First-principles data

Within r2SCAN+rVV10, the band of the symmetric Ta-C stretch of CH bonded to two C and two Ta (mixed with the skeletal bend at CH bonded to two C and two Ta; the higher in wavenumber of 2 such; one mode per cell) at the reacting site after the step RuCp2 → Ru(C5H5)* + C5H5* on bare Ta(110) (1.2 nm² cell) (remark: not checked against measurements; the product may have lower forms) is found to have an infrared intensity I⊥ (per cell, field perpendicular to the surface plane) of 0.3 km/mol. Within r2SCAN, the Mg-N pair (MgAl–NO) in sapphire (alumina) (charge +1, C1 symmetry, atom: the defect's N, with 1 O, 2 Al and 1 Mg as neighbours) is found to have an Einstein frequency along the stiffest axis (all other atoms fixed) of 737 1/cm, an Einstein wavenumber along the intermediate principal axis (all other atoms fixed) of 623 1/cm and an Einstein wavenumber along the softest principal axis (all other atoms fixed) of 472 1/cm. Within r2SCAN on HSE06 geometries, the Hf-Sc pair (HfAl–ScAl) in aluminum nitride (charge 0, spin 1/2, about C1 symmetry, nucleus: Al with 4 N at 1.86 to 1.92 Å, 3.05 Å from the atom with the most spin) (remark: the isotropic part lacks core polarization) is found to have a ²⁷Al Fermi contact coupling A_iso of -1.91 MHz and a ²⁷Al dipolar hyperfine coupling b (A∥ = a_iso + 2b) of 4.96 MHz. Within r2SCAN ΔSCF on r2SCAN+rVV10 geometries, a C atom (bonded to 2 H and 2 C; one of 2 alike) of intact adsorbed BuNH2 on Mo(110)-(2×1) with 0.5 ML of O in threefold hollow sites (at a coverage of 0.89/nm²) (remark: not checked against measurements) is found to have an initial-state part of the C 1s shift (relative to C bonded to 2 H and 2 C in gaseous BuNH2, a mean over 2 such atoms, after adding the adsorbate-free surface's work function) of 1.17 eV. Within PBEsol, a single Mn adatom at a type-A step edge (square microfacet) of Rh(111) is found to have a first-neighbor distance to Rh at the foot of the step of 2.48 Å, an AIM atomic charge at the step's foot of 0.67 e and a Hirshfeld spin moment, absolute value, at the step's foot of 3.97 μ_B. Within r2SCAN+rVV10, a surface Si atom (bonded to 3 N, and to Cl of the adsorbate; 0.3 Å above the adsorbate-free surface's top heavy atom) beside intact adsorbed SiMe3Cl on pristine (10-10) facet of β-phase Si₃N₄ (at a coverage of 0.76/nm²) (remark: at best metastable, as a reacted form is lower) is found to have a smallest bonded Si–N distance of 1.66 Å, a length of the longest silicon–nitrogen bond of 1.68 Å and a Si–Cl bond length to the adsorbate of 2.25 Å. In diffusion by exchange with a vacancy in Ru₂Al₃ (space group #139) (occupying the Al lattice site, associated with a missing Al atom) was studied in PBEsol on r2SCAN geometries (remark: not checked against measurements; an upper bound; activation energies built on it missed their lab check), where its migration barrier within the (001) plane equals 1.29 eV, its upper bound on the migration barrier for three-dimensional diffusion equals 3.78 eV and its highest transition-state energy among the impurity hops, referenced to the ground-state impurity–vacancy complex equals 0.57 eV. Within HSE06, interstitial H near the interface of SiO2 on Ge(001) (7.2 Å into the Ge from interface 2, bonded to 2 Ge at charge +1, bonded to 1 Ge at charge -1, Fermi level at the VBM of Ge, against H2 molecules) (remark: one site in one model; not checked against measurements) is found to have a defect formation energy in charge state +1 of 1.22 eV, a defect formation energy in charge state 0 of 1.69 eV and a defect formation energy in charge state -1 of 1.95 eV. Fe on Al's site at the As core of the 30° Shockley partial in AlAs (space group F-43m) (Burgers vector 1/6⟨112⟩, line along ⟨110⟩, glide plane (111), core structure: glide set, with its core atoms paired along the line, one defect per 16.1 Å of line) was studied in r2SCAN (remark: this method missed its lab check in Si; includes the potential of a charged line, which depends on the cell), where its Eb to the dislocation (q = -1, Eb > 0 attractive) equals 0.64 eV. Within r2SCAN ΔSCF on r2SCAN+rVV10 geometries, a surface O atom (bonded to 2 H and Hf; donating an H bond to Cl, donating an H bond to O; 0.1 Å below the adsorbate-free surface's top heavy atom) beside intact adsorbed SiCl2 on amorphous HfO₂ with 6.7 OH groups/nm² (at a coverage of 0.84/nm²) (remark: its lab check passed, but had no case like this; one small patch, and a learned potential made the glass; a bond of the surface opens) is found to have an O 1s BE (vs. E_vac of the adsorbate-free surface, one-point calibration to experiment) of 537.83 eV, an O 1s CLS relative to the substrate component of 3.48 eV, an O 1s initial-state shift vs. the substrate line of 1.76 eV and an O 1s core-level shift from the substrate line (final-state part only) of 1.72 eV. Within detailed balance with unit sticking on optB88-vdW//rev-vdW-DF2, H2 adsorbed on Ir(100) (remark: the same calculation in rev-vdW-DF2 missed its lab check on binding energies; some starts fell apart, so it may be short-lived) is found to have a desorption rate constant at 200 °C, log10(k/s⁻¹) of 11.5, a desorption rate constant at 300 °C, log10(k/s⁻¹) of 11.5 and a desorption rate constant at 400 °C, log10(k/s⁻¹) of 11.5. the elementary step ZrBr₄(ads) + H(ads) → ZrBr₃(ads) + HBr(ads) on D023-ZrAl₃(110) (Al termination) was studied in optB88-vdW//rev-vdW-DF2 (remark: this method puts whole depositions too far uphill), where its reaction energy with each species adsorbed separately equals 2.27 eV.